{"formula": "Mg3RhPd2", "sg": "P-3m1", "xc": "r2SCAN meta-GGA", "shortest Mg–Rh bond length [Å]": 2.66, "shortest Mg–Pd bond length [Å]": 2.67}